Simulation summary

compound & symmetry & case & theory & remark & result \\
\hline
tetragonal ordered Mg1.5Zn0.5Au & P4/mmm & neutral Mg vacancy (next to 4 Au, 6 Mg and 4 Zn), vs. pure elements, 24 atoms/cell & PBEsol & doubtful & formation energy 1.20 eV \\
trigonal RhCoNiAl3(11-20) slab & P3m1 & 8.2 Å thin film & HSE06 & - & density of states N(E) averaged over approximately E_F ± 0.2 eV 0.293 states/eV per atom; spin polarization near the Fermi level 17.65 %; highest spin magnetic moment among all atomic sites 1.647 μB \\
HgTeCl & - & neutral Cl vacancy in a sheet, 36-site supercell & SG4 & - & calculated max. energy gap near E_F 1.032 eV; calculated energy gap between occupied and unoccupied states 0.000 eV \\
rhombohedral FePt2Au(11-20) slab & R-3m & 5.5 Å thin film & PBEsol & - & density of states N(E) averaged over approximately E_F ± 0.2 eV 0.768 states/eV per atom; spin polarization near the Fermi level -38.60 %; highest spin magnetic moment among all atomic sites 3.161 μB \\
BaAlBO3F2 & P-62c & Sn substituting for Al, 1 in 6 & r2SCAN+D3(BJ)-ATM & - & total spin magnetic moment of the cell 1 μB; highest spin magnetic moment among all atomic sites 0.194 μB \\
rhombohedral TlLaInCuCl6 & R3 & - & PBEsol & - & formation energy per atom -1.34 eV/atom \\
orthorhombic Ca6AgGa5(010) slab & Cmmm & 7.7 Å thin film & PBEsol & - & mean nearest-neighbour distance 3.093 Å; film thickness (nucleus to nucleus) 5.295 Å; closest atom–atom distance 3.048 Å \\
trigonal Sc3Pt2Ag3 & P31m & neutral interstitial N atom, 24-site supercell & r2SCAN & - & maximum atomic displacement in the host lattice 0.599 Å \\
rhombohedral Sc2Zr3Zn2(11-20) slab & R3m & 9.5 Å thin film & HSE06 & - & WF 3.70 eV \\
cubic Ag3AsSe4 & P-43m & - & HISS & - & density of states N(E) averaged over approximately E_F ± 0.4 eV 0.219 states/eV per atom \\
rhombohedral Pb7Se6Te & R-3m & - & HSE06 & - & calculated max. energy gap near E_F 0.858 eV; calculated energy gap between occupied and unoccupied states 0.858 eV \\
TiAl2 & I41/amd & Pd substituting for Ti, 1 in 8 & HSE06 & - & density of states N(E) averaged over approximately E_F ± 0.4 eV 0.322 states/eV per atom \\
LaPtGe2 & Cmcm & (001) surface, 11.0 Å film & HSE06 & doubtful: it includes the strain energy of another functional's geometry & γ_surf 1.03 J/m^2 \\
tetragonal V2CoGa & P4/mmm & substitutional Al impurity at the Co site, 1-in-8 replacement & PBEsol & - & substitutional energy 0.05 eV \\
rhombohedral BaThSb2 & R-3m & - & r2SCAN & - & calculated E_g^dir 0.728 eV \\
RbIF & - & (101) film, about 8 Å thick (on the ordered crystal's own axes), with K for the outermost Rb & PBEsol & - & ionization potential 4.48 eV \\